Calculated properties

[the study of a defect (r²SCAN+rVV10, against HSE06's band edges)] vacancy-ordered double perovskite PtRb2Br6 (Fm-3m), hydrogen interstitial (H_i): formation energy of interstitial H⁺ at the valence-band top = 0.29 eV